HSE06 run on CaMgRb2I6 (Pm) finished: calculated band gap = 3.9 eV
r2SCAN run on vanadium diboride (VB2) (R-3m, No. 166) (remark: without LO-TO splitting) finished: highest zone-center phonon frequency = 989 cm⁻¹
r2SCAN run on Cu6TeSe6 (R-3m) finished: lowest optical phonon at the zone centre (negative if imaginary) = 40.03 cm⁻¹
PET-OMAD-S (machine-learned potential) run on GeSiC (Imm2), +3% uniaxial strain along [100], other dimensions held (remark: without LO-TO splitting) finished: highest zone-center phonon frequency = 641 cm⁻¹
r2SCAN run on AlP (P42/mnm) finished: volume = 21 Å³ per atom
PBEsol run on BaZnInSn (R3m, No. 160) finished: density of states within about 0.2 eV of the Fermi level = 0.500 states/eV per atom, mean Fermi velocity = 5.112 10⁵ m/s, shear modulus (Hill average) = 15.95 GPa, Young's modulus (Hill average) = 42.04 GPa, elastic constant C11 = 66.33 GPa, elastic constant C12 = 33.08 GPa
PBEsol run on Sr4ZnAu (P4/mmm, No. 123) finished: lowest optical phonon at the zone centre (negative if imaginary) = 28.34 cm⁻¹
rVV10 run on Sn4TiS4Se6 (P3m1, No. 156), +2.25% biaxial strain in the (0001) plane, other dimensions held finished: calculated smallest direct gap = 0.341 eV
PBEsol run on Ba2BN2H (R-3m, No. 166) finished: bulk modulus = 33 GPa
HSE12s run on Ti3Au (P4/mmm, No. 123), +2% biaxial strain in the (001) plane (remark: without LO-TO splitting) finished: highest zone-center phonon frequency = 269 cm⁻¹
WC run on YRu2GeSi (I4mm), +3% biaxial strain in the (001) plane, other dimensions held (remark: doubtful: the average over energy may be far from the value at the Fermi level itself, and can even change the other way) finished: density of states within about 0.2 eV of the Fermi level = 0.473 states/eV per atom
r2SCAN run on Cu2Al3 (P-3m1, No. 164), on the lattice of Pt2Al3 finished: calculated band gap = 0.0 eV
PBEsol run on Ti4Pd3PtGe4 (P-43m, No. 215) finished: mean electron effective mass = 1.01 electron masses
MACE-MPA-0 (machine-learned potential) run on HfNiSi (I4/mmm, No. 139) finished: bulk modulus = 157 GPa
r2SCAN run on BeAl2Te3Se (P1), +1.5% uniaxial strain along [100] (remark: without LO-TO splitting) finished: highest zone-center phonon frequency = 452 cm⁻¹
BEEF-vdW run on Sc4Pt4Bi3Sb (P-43m, No. 215) finished: energy of mixing from ScPtSb and ScPtBi in the F-43m structure = 1.734 meV/atom